First-principles data

Task: estimate the B3LYP-D4/C-PCM result for aqueous PO(OH)2-OPO(OH)2 (before any attack on the bond shown by the dash).
Answer: P–O(leaving group) distance 1.608 Å

Task: estimate the HSE06 (relaxed in HSE06) result for interstitial H in amorphous In-Ga-Zn oxide (In:Ga:Zn = 2:1:2) (remark: a learned potential made the glass; not checked against measurements; the RPA puts such levels lower in energy).
Answer: σ[ε(+1/-1)] over sites (q = -1: hydride only) 0.18 eV

Q: What does optB88-vdW//r2SCAN+rVV10 give for the reaction AlMe3 → C3H8Al* + H* (by C-H scission; AlMe3 = trimethylaluminium) at a full inhibitor layer of acetic acid (bound by AcOH → C2H3O2* + ½ H2; 7.4 per nm²), less one molecule per cell, on clean W(110) (1.48 nm² cell) (remark: not checked against measurements; the inhibitors move aside, over an unknown barrier)?
A: The TS energy relative to separated reactants is 0.61 eV, the activation energy from the adsorbed state is 0.77 eV, the shift of the transition-state energy by the inhibitor, inhibited less uninhibited surface, each at its best site is 1.83 eV and the energy change of reaction from isolated reactants to adsorbed products is -0.01 eV.

Q: What does RPBE ΔSCF on r2SCAN+rVV10 geometries give for a surface Ru atom (bonded to 9 Ru, and to C of the adsorbate; level with the adsorbate-free surface's top heavy atom) beside intact adsorbed (benzene)(1,3-cyclohexadiene)ruthenium on clean Ru(0001) (coverage 0.99 per nm²) (remark: its lab check passed, but had no case like this; partly dissociated, with a bond stretched by over 18%; at best metastable, as a reacted form is lower)?
A: The Ru 3d5/2 BE (vs. E<sub>F</sub>, one-point calibration to experiment) is 279.70 eV and the Ru 3d5/2 binding energy shift relative to the substrate peak is -0.30 eV.